At the r2SCAN on r2SCAN+rVV10 geometries level, the reaction P-O + NH3 → P-NH2 + H-O of one molecule with one P-O bond in Si₃₂P₄O₇₄ model of phosphosilicate glass with one phosphorus atom per eight silicon atoms (one bond selected for low ETS, r = 1.58 Å, CN(attacked P) = 4 O, CN(leaving O) = 2 P, θ(P–O–P) = 132°) (remark: not checked against measurements; the glass is a bond-switching model; other bonds change too) shows an energy of the molecule beside the bond before it reacts (relative to the free gas and the empty glass) of -0.51 eV.